formula, symmetry, theory, compression modulus [GPa]
N4 O1 Ti4, I4/mmm, r2SCAN meta-GGA, 259